{"compound": "ordered Mg1.5Zn0.5Au", "space_group": "Cmmm", "method": "PET-OMat-S (machine-learned potential)", "volume per atom [Å³/atom]": 18.0}
{"compound": "AuCuGa2O4", "space_group": "P-6m2", "system": "keeping the AgCuGa2O4 lattice", "method": "mBEEF", "computed minimum direct band gap [eV]": 1.876}